| compound | space group | method | average volume per atom [Å³/atom] |
|---|---|---|---|
| ZnScInSe4 | P2_1/m | r2SCAN+rVV10 | 26 |
| needle-like SrHfSe3 | Pnma | r2SCAN+rVV10 | 26 |
| MoAu5P4 | P21/m | r2SCAN+rVV10 | 18 |
| ZnBeAlSi2BN6 | P1 | r²SCAN | 9 |
| AgGaSnO2 | P-3m1 | r2SCAN+rVV10 | 14 |
| Ti2Ge | P-62m | r²SCAN | 16 |
| MgAl2SiO6 | Cmcm | r²SCAN | 9 |
| GeMo2O7 | P2_1 | r2SCAN+rVV10 | 11 |
| Heusler Rh2MnSi | - | r²SCAN | 13 |
| CoSc2ZrO6 | I4/mmm | r2SCAN+U | 16 |
| CaNiN2 | C2/m | r²SCAN | 14 |
| CuAlSnGeAs4 | I-4 | r²SCAN | 23 |